H interstitial near the Si3N4/GaN(1-100) interface, amorphous Si3N4 layer, 1.3 Å away from interface 2, bonded to 1 nitrogen when the charge is +1 and to 1 silicon when it is -1 by r²SCAN (remark: one site in one model; shallow levels aren't counted; its depth differs with its charge) => lowest-energy charge state over the entire GaN bandgap 1 e